## monoclinic ZrO2, space group P21/c, doped with beryllium (3.12% of cation sites) and containing 1.56% compensating oxygen vacancies, in-plane lattice fixed to the polar phase's (001) plane at -2% biaxial strain, most stable orientation of this phase, one Zr31BeO63 special quasirandom structure
GGA-PBEsol results
remark: not checked against measurements
computed energy band gap (counting any defect levels): 3.6 eV

## Zn-Zr co-doped wurtzite Al0.75Sc0.25N with 8.33% Zn and 8.33% Zr on the cation sites, zero stress, single Al28Sc12Zr4Zn4N48 SQS, lowest-energy unconstrained switching path found, 48 f.u. reversed
HSE06 on r²SCAN+rVV10 geometries results
computed energy band gap (at the transition state): 2.8 eV